First-principles data

Crystal & Symmetry & Method & Mean distance from the Ru site to its 13 nearest neighbours [Å] \\
\hline
RuSi (ruthenium monosilicide) & P2$_{1}$/c & r2SCAN & 2.697 \\